{"formula": "MgRu6P4", "sg": "P-6m2", "xc": "r²SCAN", "plasma energy [eV]": 3.4, "root mean square Fermi speed [×10⁶ m/s]": 0.39, "states of both spins at Fermi level [per eV per atom]": 0.38, "electron phonon coupling lambda": 0.41, "transport electron phonon coupling": 0.44, "phonon energy below which half of the transport coupling lies [meV]": 17}
{"formula": "AlAgSiSe₄", "sg": "I4̄, No. 82", "xc": "r2SCAN+rVV10", "mean phonon frequency (Ag) [cm-1]": 78, "mean phonon frequency (Al) [cm-1]": 305, "mean phonon frequency (Si) [cm-1]": 364, "mean phonon frequency (Se) [cm-1]": 151}
{"formula": "LaNiGa3", "sg": "I4mm", "xc": "r²SCAN", "root mean square Fermi speed [×10⁶ m/s]": 0.60, "coupling weighted logarithmic mean phonon energy [meV]": 13, "coupling weighted root mean square phonon energy [meV]": 16, "lambda times mean square phonon energy [meV²]": 110, "phonon energy below which half of lambda lies [meV]": 13, "highest phonon energy [meV]": 31}
{"formula": "AgCoS₂O₈", "sg": "C2/m, No. 12", "xc": "r2SCAN+U", "volume [Å³ per atom]": 12.2}
{"formula": "palladium indium gallium oxide PdIn₆Ga₂O₈", "sg": "Fm3̄m, No. 225", "xc": "r²SCAN", "rms displacement along one axis at 0 K (Pd) [Å]": 0.031, "rms displacement along one axis at 0 K (In) [Å]": 0.035, "rms displacement along one axis at 0 K (Ga) [Å]": 0.037, "rms displacement along one axis at 0 K (O) [Å]": 0.055}
{"formula": "ZnCN₂", "sg": "I4̄2d, No. 122", "xc": "r²SCAN", "electron Frohlich coupling": 2.11, "electron polaron binding [meV]": 117, "electron polaron mass [m_e]": 1.2, "mean longitudinal polar phonon [meV]": 54}
{"formula": "magnesium indium telluride Mg₂In₂Te₅", "sg": "P3̄m1, No. 164", "case": "at 300 K", "xc": "r2SCAN+rVV10", "lattice thermal conductivity [W/(m K)]": 1.7, "isotopically pure lattice thermal conductivity [W/(m K)]": 1.7, "lattice thermal conductivity in 100 nm grains [W/(m K)]": 1.2, "lattice thermal diffusivity [mm²/s]": 1.3, "isochoric heat capacity [MJ/(m³ K)]": 1.24, "heat capacity weighted anharmonic linewidth percent of frequency": 5.2}
{"formula": "strontium molybdenum oxide SrMoO₃", "sg": "P2₁/m, No. 11", "xc": "r2SCAN+U", "rms displacement along one axis at 298 K (Sr) [Å]": 0.086, "rms displacement along one axis at 298 K (Mo) [Å]": 0.053, "rms displacement along one axis at 298 K (O) [Å]": 0.088}